VCa2O4Cl (No. 57) / r2SCAN / ΔE_f: -3.08 eV/atom
zircon-type VNdO4 / r²SCAN+rVV10 / density ρ: 4.98 g/cm³ / energy above the convex hull of competing phases: -232 meV atom⁻¹
Ni5LaAs3 (No. 63) / r2SCAN / density ρ: 8.21 g/cm³ / energy above the convex hull of competing phases: -26 meV atom⁻¹ / atomization energy per atom: 4.60 eV/atom / density of states at the Fermi energy: 0.71 per eV per atom
BeCd4Te5 (No. 82), carriers: electrons / a thermal average over PBEsol's bands (fitted to HSE06's, with spin-orbit coupling) / m*_cond (electrons, HSE06 bands): 0.130 mₑ
HgZn3O4 (Pm) / r2SCAN / bulk modulus K: 130 GPa
SnIn2MgN4 (No. 82) / DD-r²SCANH with spin-orbit coupling / calculated VBM–CBM gap: 1.50 eV
Ir2Mg (No. 194) / r2SCAN / r.m.s. velocity on the Fermi surface: 4.07 10⁵ m/s / unscreened plasma frequency along a: 4.63 eV / plasma frequency for light polarized along b: 4.63 eV / plasma frequency ω_p along c: 4.14 eV
Sn16In31AgS16 (No. 3) / r²SCAN+rVV10 / density ρ: 5.22 g/cm³ / energy above the convex hull of competing phases: 95 meV atom⁻¹ / atomization energy per atom: 3.24 eV/atom